First-principles data

Q: What does r2SCAN meta-GGA give for MgPtTe (F-43m)?
A: The mean Bader basin volume (Mg) is 6.2 Å³, the mean Bader basin volume (Pt) is 28.5 Å³ and the mean Bader basin volume (Te) is 29.5 Å³.

Q: What does r²SCAN+rVV10 give for C24H38N6O4P2PdS4 (P-1, No. 2)?
A: The mean Bader basin volume (N) is 15.6 Å³, the mean Bader basin volume (H) is 6.6 Å³, the mean Bader basin volume (Pd) is 19.5 Å³, the mean Bader basin volume (C) is 9.2 Å³, the mean Bader basin volume (P) is 4.6 Å³ and the mean Bader basin volume (O) is 14.1 Å³.

Q: What does r2SCAN meta-GGA give for Ru7IrO16 (Immm, No. 71)?
A: The mean Bader basin volume (Ru) is 10.7 Å³, the mean Bader basin volume (Ir) is 11.8 Å³ and the mean Bader basin volume (O) is 10.3 Å³.

Q: What does r2SCAN meta-GGA give for Sc4NiRh2Zn (R-3m, No. 166)?
A: The mean Bader basin volume (Sc) is 10.8 Å³, the mean Bader basin volume (Ni) is 19.7 Å³, the mean Bader basin volume (Rh) is 26.1 Å³ and the mean Bader basin volume (Zn) is 19.6 Å³.

Q: What does r²SCAN+U give for K2MnCl2F2 (I4/mmm)?
A: The mean Bader basin volume (K) is 19.1 Å³, the mean Bader basin volume (Mn) is 10.4 Å³, the mean Bader basin volume (Cl) is 32.8 Å³ and the mean Bader basin volume (F) is 15.0 Å³.

Task: estimate the r²SCAN+rVV10 result for C31H16BF13N2 (P1, No. 1).
Answer: mean Bader basin volume (C) 9.4 Å³, mean Bader basin volume (H) 6.3 Å³, mean Bader basin volume (B) 1.2 Å³, mean Bader basin volume (N) 12.3 Å³ and mean Bader basin volume (F) 15.5 Å³

Q: What does r²SCAN+U give for BaCu3Rh4O12 (Im-3, No. 204)?
A: The mean Bader basin volume (Ba) is 18.0 Å³, the mean Bader basin volume (Cu) is 9.5 Å³, the mean Bader basin volume (Rh) is 10.8 Å³ and the mean Bader basin volume (O) is 10.2 Å³.

Q: What does r2SCAN meta-GGA give for Sr2ZnCoO2S2 (P3m1, No. 156)?
A: The mean Bader basin volume (Sr) is 17.6 Å³, the mean Bader basin volume (Zn) is 13.1 Å³, the mean Bader basin volume (Co) is 13.0 Å³, the mean Bader basin volume (O) is 17.1 Å³ and the mean Bader basin volume (S) is 27.6 Å³.

Task: estimate the r2SCAN meta-GGA result for Y3Fe2Ir4 (P-1, No. 2).
Answer: mean Bader basin volume (Y) 14.1 Å³, mean Bader basin volume (Fe) 13.3 Å³ and mean Bader basin volume (Ir) 22.0 Å³

Task: estimate the r2SCAN meta-GGA result for Zr2Ti2In (I4/mmm, No. 139).
Answer: mean Bader basin volume (Zr) 20.9 Å³, mean Bader basin volume (Ti) 17.3 Å³ and mean Bader basin volume (In) 25.8 Å³

Task: estimate the r2SCAN meta-GGA result for ZrRhPtGa (I-4m2, No. 119).
Answer: mean Bader basin volume (Zr) 12.2 Å³, mean Bader basin volume (Rh) 17.8 Å³, mean Bader basin volume (Pt) 20.5 Å³ and mean Bader basin volume (Ga) 13.3 Å³

Task: estimate the r2SCAN meta-GGA result for Ca2AgSi2 (C2/m, No. 12).
Answer: mean Bader basin volume (Ca) 14.4 Å³, mean Bader basin volume (Ag) 24.3 Å³ and mean Bader basin volume (Si) 28.5 Å³

Task: estimate the r2SCAN meta-GGA result for Mg2Ni5GeB2 (P4/mbm).
Answer: mean Bader basin volume (Mg) 5.1 Å³, mean Bader basin volume (Ni) 13.2 Å³, mean Bader basin volume (Ge) 15.2 Å³ and mean Bader basin volume (B) 8.8 Å³

Q: What does r2SCAN meta-GGA give for Nb5MoRu2 (I4/mmm, No. 139)?
A: The mean Bader basin volume (Nb) is 14.8 Å³, the mean Bader basin volume (Mo) is 17.9 Å³ and the mean Bader basin volume (Ru) is 19.8 Å³.

Q: What does r2SCAN meta-GGA give for RbPbNbO4 (P2_1/m, No. 11)?
A: The mean Bader basin volume (Rb) is 27.4 Å³, the mean Bader basin volume (Pb) is 30.2 Å³, the mean Bader basin volume (Nb) is 11.8 Å³ and the mean Bader basin volume (O) is 19.4 Å³.

Task: estimate the r2SCAN meta-GGA result for beta-Rh2As.
Answer: mean Bader basin volume (Rh) 14.9 Å³ and mean Bader basin volume (As) 13.2 Å³

Task: estimate the r2SCAN meta-GGA result for Rh2ZrAl (P4/mmm, No. 123).
Answer: mean Bader basin volume (Rh) 21.2 Å³, mean Bader basin volume (Zr) 13.2 Å³ and mean Bader basin volume (Al) 5.8 Å³

Q: What does r²SCAN+rVV10 give for BaSr2SiO (P4/mmm, No. 123)?
A: The mean Bader basin volume (Ba) is 27.1 Å³, the mean Bader basin volume (Sr) is 20.7 Å³, the mean Bader basin volume (Si) is 51.1 Å³ and the mean Bader basin volume (O) is 15.6 Å³.

Task: estimate the r2SCAN meta-GGA result for SrLaAu2 (P4/mmm).
Answer: mean Bader basin volume (Sr) 18.7 Å³, mean Bader basin volume (La) 23.3 Å³ and mean Bader basin volume (Au) 32.9 Å³

Q: What does r2SCAN meta-GGA give for La3RuIn3Ge2 (P-62m, No. 189)?
A: The mean Bader basin volume (La) is 23.5 Å³, the mean Bader basin volume (Ru) is 23.7 Å³, the mean Bader basin volume (In) is 23.5 Å³ and the mean Bader basin volume (Ge) is 28.9 Å³.

Q: What does r²SCAN+rVV10 give for CsNaGe2Br6 (C2/c, No. 15)?
A: The mean Bader basin volume (Cs) is 39.9 Å³, the mean Bader basin volume (Na) is 11.1 Å³, the mean Bader basin volume (Ge) is 22.6 Å³ and the mean Bader basin volume (Br) is 40.3 Å³.

Task: estimate the r2SCAN meta-GGA result for Fe3Pt5 (C2/c, No. 15).
Answer: mean Bader basin volume (Fe) 9.9 Å³ and mean Bader basin volume (Pt) 17.1 Å³

Q: What does r²SCAN+rVV10 give for BaUBr6 (Cc, No. 9)?
A: The mean Bader basin volume (Ba) is 28.5 Å³, the mean Bader basin volume (U) is 20.1 Å³ and the mean Bader basin volume (Br) is 40.0 Å³.

Q: What does r2SCAN meta-GGA give for HfTiRuIr (F-43m, No. 216)?
A: The mean Bader basin volume (Hf) is 12.1 Å³, the mean Bader basin volume (Ti) is 9.5 Å³, the mean Bader basin volume (Ru) is 19.3 Å³ and the mean Bader basin volume (Ir) is 22.8 Å³.